First-principles data

Within r2SCAN meta-GGA, ordered Hf<sub>1.5</sub>Zr<sub>0.5</sub>Ga(010) in #42 (Hf-terminated, with 2 Ga beneath) is found to have a work function of 3.5 eV.

Within r2SCAN meta-GGA, ordered CuIn<sub>0.5</sub>Ga<sub>0.5</sub>O<sub>2</sub>(10-11) in #164 (terminated by a half layer of In, with O beneath) is found to have a work function of 4.9 eV.

Mo<sub>2</sub>Si(110) in #140 (terminated by 2 Mo, with Mo beneath) was studied in r2SCAN meta-GGA, where its work function equals 4.3 eV.

Within r2SCAN meta-GGA, the (101) surface of Ca2In in Pnma (ending in In over Ca and Ca) is found to have a work function of 3.2 eV.

D0a NbNi<sub>3</sub>(001) (terminated by 2 Ni, with Ni beneath) was studied in r2SCAN meta-GGA, where its work function equals 4.8 eV.

C15b ZrNi<sub>5</sub>(100) (Ni-terminated, with 2 Ni beneath) was studied in r2SCAN meta-GGA, where its work function equals 4.7 eV.

Within r2SCAN meta-GGA, U<sub>2</sub>Co<sub>2</sub>Al(100) in #127 (Al-terminated, with Co beneath) is found to have a work function of 4.1 eV.

La<sub>4</sub>IrO<sub>7</sub>(30-2) in #12 (terminated by LaO<sub>3</sub> (out of La<sub>2</sub>IrO<sub>7</sub>), with La, La<sub>2</sub>IrO<sub>5</sub> (out of La<sub>2</sub>IrO<sub>7</sub>) and La beneath) was studied in r2SCAN meta-GGA, where its work function equals 2.7 eV.

Ba<sub>2</sub>Pd<sub>2</sub>Ga<sub>3</sub>(001) in #12 (terminated by a half layer of Ga, with Pd beneath) was studied in r2SCAN meta-GGA, where its work function equals 3.1 eV.

Within r2SCAN meta-GGA, Hf<sub>6</sub>CoGa<sub>2</sub>(0001) in #189 (Hf<sub>3</sub>Ga<sub>2</sub>-terminated, with Hf<sub>3</sub>Co beneath) is found to have a work function of 3.4 eV.

BaZn<sub>2</sub>Sn<sub>2</sub>(001) in #129 (terminated by a half layer of Ba, with Zn beneath) was studied in r2SCAN meta-GGA, where its work function equals 2.2 eV.

The (001) surface of LaCu2Ge2 in I4/mmm (ending in Ge over 2 Cu) was studied in r2SCAN meta-GGA, where its work function equals 4.8 eV.

PaPt<sub>5</sub>(111) in #216 (Pa-terminated, with Pt beneath) was studied in r2SCAN meta-GGA, where its work function equals 3.8 eV.

Within r2SCAN meta-GGA, LaNiP(0001) in #194 (terminated by a half layer of La, with NiP beneath) is found to have a work function of 2.1 eV.

Ag<sub>2</sub>CuGeS<sub>4</sub>(101) in #82 (S-terminated, with Cu beneath) was studied in r2SCAN meta-GGA, where its work function equals 6.2 eV.

Within r2SCAN meta-GGA, the (100) surface of ZrFeSi in Pnma (ending in Zr over Fe) is found to have a work function of 2.9 eV.

Within r2SCAN meta-GGA, Co<sub>3</sub>In<sub>2</sub>S<sub>2</sub>(0001) in #166 (S-terminated, with Co<sub>3</sub>In beneath) is found to have a work function of 5.2 eV.

Within r2SCAN meta-GGA, DyMn<sub>6</sub>Sn<sub>6</sub>(0001) in #191 (terminated by 2 Sn, with Sn beneath) is found to have a work function of 4.6 eV.

Within r2SCAN meta-GGA, the (10-11) surface of YbNi3 in R-3m (ending in half a plane of Yb over Ni) is found to have a work function of 3.0 eV.

ordered W<sub>0.25</sub>Mo<sub>0.75</sub>(001) in #63 (WMo<sub>3</sub>-terminated, with WMo<sub>3</sub> beneath) was studied in r2SCAN meta-GGA, where its work function equals 4.7 eV.

Mn<sub>3</sub>FeCo<sub>4</sub>(001) in #123 (Mn-terminated, with Co, Mn and Co beneath) was studied in r2SCAN meta-GGA, where its work function equals 3.9 eV.

barium disilicide(10-11) in #191 (Si-terminated, with Ba beneath) was studied in r2SCAN meta-GGA, where its work function equals 3.1 eV.

The (100) surface of Sc3Mg2 in P4/mmm (ending in 5 Sc over ScMg4) was studied in r2SCAN meta-GGA, where its work function equals 3.1 eV.

Within r2SCAN meta-GGA, Nb<sub>7</sub>P<sub>4</sub>(001) in #12 (terminated by a half layer of Nb, with NbP beneath) is found to have a work function of 3.7 eV.